Sn$_{4}$CdTe$_{5}$(100) in No. 139, film thickness 8.8 Å by BEEF-vdW -> conduction band minimum below the vacuum level 4.2 eV
PtNi3Al4 in I4/mmm, neutral Al-on-Pt antisite, 32-atom cell, from the pure elements by HSE06 (remark: doubtful: it includes the strain energy of another functional's geometry) -> formation energy E$_{f}$ 2.6 eV
Sc3Pd2Zn3 in P-62m, neutral Pd interstitial, 24-atom cell by r²SCAN -> largest host-atom relaxation distance 0.289 Å
ordered HfS$_{0.5}$Te$_{1.5}$ in No. 12, isolated sheet, 2L by r2SCAN+D3(BJ) -> cleavage energy 0.3 J m⁻²
ScInSe3 in Cmc21 by HSE06+D3 -> calculated band gap 1.5 eV
CoNi in Pnma, (100) surface, 8.5 Å film by AM05 -> mean density of states in a window of roughly ±0.2 eV centred on E$_{F}$ 1.277 states/eV per atom, near-E$_{F}$ spin polarization -74.49 %, largest single-site spin moment (m$_{max}$) 1.869 Bohr magnetons
Ca$_{4}$Zn$_{2}$N$_{2}$BiSb in No. 6 by HSEsol -> average electron effective mass 0.67 mₑ
SnMg$_{3}$SrN$_{4}$ in No. 8, neutral vacancy on the Mg sublattice (V$_\text{Mg}$) (site 3 of 3), 27-atom cell, μ$_{i}$ = μ$_{i}$(pure element) by HSE06 (remark: doubtful: it includes the strain energy of another functional's geometry) -> formation energy E$_{f}$ 6.3 eV
YLa$_{4}$Se$_{5}$ in No. 87 by GGA-PBEsol -> min. optical phonon freq. at Γ (imag. as negative) 64.11 1/cm
AgCa$_{2}$, film with its surfaces parallel to the (10$\bar{1}$0) planes, thickness of about 7 Å, with substitution of the outermost Ca by La by HSE06 -> mean density of states in a window of roughly ±0.2 eV centred on E$_{F}$ 0.960 states/eV per atom
AlNiPtLa in No. 160, Ga replacing Al (Ga$_\text{Al}$), on 1 of 8 sublattice sites by r2SCAN+SOC (remark: doubtful: it includes the strain energy of another functional's geometry) -> substitution energy E$_{sub}$ 0.3 eV
V$_{2}$MgO$_{6}$ in No. 12, As replacing O (As$_\text{O}$) (2-fold site), on 1 of 36 sublattice sites by HISS -> net spin magnetization integrated over the cell 1 Bohr magnetons, largest single-site spin moment (m$_{max}$) 0.611 Bohr magnetons
Ga$_{3}$In$_{3}$PAs$_{5}$ in No. 8, Zn replacing Ga (Zn$_\text{Ga}$) (site 2 of 3), on 1 of 9 sublattice sites by HSE06 -> calculated largest spacing between adjacent energy levels near the Fermi level 0.724 eV, calculated E$_{gap}$ (HOMO-LUMO) 0.000 eV
Ga$_{2}$InTe$_{2}$Se in No. 8, isolated sheet, 2L by HSE06+D3 -> cleavage energy 0.2 J m⁻²
Co$_{5}$Se$_{8}$ in No. 216 by LDA -> calculated band gap 0.0 eV
RhYSb(110) in No. 216, film thickness 11.4 Å by r²SCAN -> mean nearest-neighbour distance 2.709 Å, vertical distance between the film's topmost and bottommost nuclei 9.201 Å, shortest interatomic distance 2.675 Å
Mn3Ir2Pt10Ga in Pmm2, far pair by r²SCAN -> mean density of states in a window of roughly ±0.4 eV centred on E$_{F}$ 0.701 states/eV per atom, near-E$_{F}$ spin polarization 24.52 %, net spin magnetization integrated over the cell 12.58 Bohr magnetons, largest single-site spin moment (m$_{max}$) 4.058 Bohr magnetons, E(pair) − E(isolated defects) 0.116 eV
MgCd2STe2 in Cm, (010) surface, 8.8 Å film by PBEsol+D3(BJ) -> valence band maximum below the vacuum level 5.6 eV
Ni$_{3}$IrSe$_{8}$, neutral vacancy on the Se sublattice (V$_\text{Se}$) (next to 3 Ni) in a sheet, 36 atoms/cell by r²SCAN -> vertical height h between the lowest and highest atoms 2.643 Å, mean radial displacement of the defect's first coordination shell (positive outward) 0.069 Å, largest host-atom relaxation distance 0.069 Å
Co$_{2}$Mn$_{3}$Te$_{6}$ in No. 148 by HSE06 (remark: doubtful) -> formation energy per atom -0.5 eV atom⁻¹
Pb7SSe4Te2 in C2/m, neutral Li interstitial, 42-atom cell, from the pure elements by r²SCAN (remark: doubtful) -> formation energy E$_{f}$ -0.3 eV
AuBa$_{2}$ in No. 140 by PET-MAD-S 1.6 (machine-learned potential) -> average volume per atom 41 Å3/atom
CdZn$_{2}$Au$_{6}$Mg$_{3}$Ba$_{3}$ in No. 5 by r²SCAN -> density 8.650 g/cc, mean nearest-neighbour distance 2.856 Å, a-axis lattice constant 6.299 Å, lattice constant b 18.76 Å, unit-cell parameter c 6.953 Å, conventional-cell β 116.8 degrees
Cr$_{2}$Hf$_{3}$N$_{5}$(001) in No. 139, film thickness 10.9 Å by PBEsol+DMFT -> largest persistent d-electron local moment in the paramagnet 3.073 Bohr magnetons, largest equal-time local magnetic moment of any d shell 3.353 Bohr magnetons